Simulation summary

formula; symmetry; system; theory; remark; result; lab value
cubic CuPdPtFe; F-43m; -; HSE12s; -; "D(E) averaged from about 0.2 eV below to about 0.2 eV above EF 0.416 states/eV per atom; spin polarization near the Fermi level -50.14 %; max. atomic spin moment ms 3.948 μB"; -
Si6CSn4Ge; P1; -1% biaxial strain in the (010) plane; r2SCAN meta-GGA; -; "lattice parameter a 5.578 angstrom; unit-cell parameter b 6.903 angstrom; lattice parameter c 7.939 angstrom; volumetric mass density 4.548 g/cm³; mean NN distance 2.269 angstrom; shortest Sn–neighbor distance in the first coordination shell 2.514 angstrom"; -
monoclinic PtVTiSe6; Cm; -; PBEsol+DMFT; -; "maximum PM-phase persistent d-shell moment 1.251 μB; instantaneous d-shell moment (maximum over sites) 2.132 μB; QP mass enhancement 2.195"; -
rhombohedral Co3PtNb2; R-3m; -; MS1; -; D(E) averaged from about 0.2 eV below to about 0.2 eV above EF 1.163 states/eV per atom; -
monoclinic Zn6CuRuSr2; C2/m; -; r²SCAN+SOC; doubtful: it includes the strain energy of another functional's geometry; heat of formation -0.18 eV atom⁻¹; -
Hf2Ir2Co2GaAl; P-4m2; -; PET-OMat-S (machine-learned potential); without LO-TO splitting; ω_max(Γ) 294 1/cm; -
Ba2AlBi5; I4mm; -; DFT (PBEsol); -; "D(E) averaged from about 0.2 eV below to about 0.2 eV above EF 0.599 states/eV per atom; G_VRH 16.44 GPa; E_Hill 42.96 GPa; elastic constant C11 72.77 GPa; elastic constant C12 20.62 GPa; elastic constant C13 28.13 GPa"; -
trigonal RaAs2O6; P-31m; -; r2SCAN meta-GGA; -; V/N 14.1 Å3/atom; -
monoclinic C13H9BrN2O2Te; P21/c; -; HSE06+D3; -; calculated Eg (direct) 2.251 eV; -
kagome FeGe; -; -3% uniaxial strain along [0001]; PBEsol+DMFT; -; "maximum PM-phase persistent d-shell moment 1.093 μB; instantaneous d-shell moment (maximum over sites) 1.964 μB; QP mass enhancement 2.704"; -
SrIn2S4; I422; -; PET-MAD-S 1.6 (machine-learned potential); -; "G_VRH 19.12 GPa; E_Hill 48.46 GPa; elastic constant C11 53.59 GPa; elastic constant C12 20.85 GPa; elastic constant C13 16.70 GPa; elastic constant C33 107.5 GPa"; -
monoclinic Sn7S5Se2; C2/m; -; SCAN+rVV10; -; calculated bandgap energy 0.00 eV; -
rhombohedral Mn2Ag2ZnO6; R-3; -; r2SCAN meta-GGA; -; heat of formation -1.43 eV atom⁻¹; -
monoclinic Sn4CuAg4Au; Pm; -2% biaxial strain in the (001) plane; r2SCAN meta-GGA; doubtful; D(E) averaged from about 0.2 eV below to about 0.2 eV above EF 0.310 states/eV per atom; -
orthorhombic Cu6AgRh; Pmm2; -; HSE06 hybrid DFT; -; D(E) averaged from about 0.4 eV below to about 0.4 eV above EF 0.367 states/eV per atom; -
monoclinic C2H6Hg; P21/c; at 0.5 GPa; HSE06+D3; -; V/N 10.6 Å3/atom; -
BiFeO3; P4mm; +2.4% uniaxial strain along [110]; PBEsol+SOC; -; magnetic moment 0.00 μB/atom; BiFeO3 (perovskite): saturation moment per atom = 0.01 μB (in a saturating field, 5 K, weak ferromagnetism of canted antiferromagnet, epitaxial film, SQUID magnetometry)
tetragonal ordered Mg0.5Zn0.5O; I-42d; +1.5% biaxial strain in the (001) plane, other dimensions held; rigid-ion Morse (force field); -; "ΔE vs. the undeformed cell 4.481 meV/atom; average in-plane normal stress (+ tensile, − compressive) 3.888 GPa"; -
rhombohedral SiP; R-3m; -; r²SCAN+D3(BJ); -; "elastic constant C33 38.50 GPa; elastic constant C44 14.57 GPa; polycrystalline Poisson's ratio ν (Hill average) 0.193"; -
monoclinic Cd2K2STeSe; Cm; +1.5% biaxial strain in the (001) plane, other dimensions held; DFT (PBEsol); doubtful; reciprocal of the direction-averaged inverse hole effective mass 0.487 m0; -
monoclinic NiMg2SrF8; P2/m; -; DFT (PBEsol); -; elastic-constant Debye temperature TD 429.8 K; -
Ta2TiSi2C5; P3m1; P3m1 order with 40% unlike pairs; HSE06 hybrid DFT; -; D(E) averaged from about 0.4 eV below to about 0.4 eV above EF 0.161 states/eV per atom; -
wurtzite AlN; -; +1.12% shear strain between [11-20] and [1-100]; HISS; -; calculated bandgap energy 6.77 eV; unstrained AlN (hexagonal, P63mc): band gap = 6.3 eV
orthorhombic C8H10; Pbca; -4.5% biaxial strain in the (100) plane, other dimensions held; rVV10; -; lowest ω_opt(Γ) (< 0 if imaginary) 16.53 1/cm; -